Computed values

At the DFT-LDA level, the (001) surface of Ga2Ge2O7 [C2/c] (4.6 Å film) (remark: doubtful: it includes the strain energy of another functional's geometry) shows a surface energy of 1.21 J/m2. At the PET-OMat-S (machine-learned potential) level, Pd4TeS7 [R3] shows a highest zone-centre vibration of the computed cell of 422.6 cm⁻¹. At the WC level, a (112̄0)-oriented Y₂ScAlO₆ surface [P6̄m2, No. 187] (7.0 Å slab) shows an ionization energy of 5.00 eV. At the r²SCAN level, a (112̄0)-oriented ordered Cd₀.₅Zn₀.₅Se surface [R3m, No. 160] (4.1 Å slab) shows a surface energy of 0.29 J/m2.